Simulation summary

## monoclinic Li$_{2}$YSbTeSe$_{3}$ in Pm, monoclinic
hybrid DFT (HSE06) results
remark: doubtful: it includes the strain energy of another functional's geometry
Li$_{2}$YSbTe$_{4}$–Li$_{2}$YSbSe$_{4}$ mixing energy (P2/m endmembers as reference): 16.94 meV/atom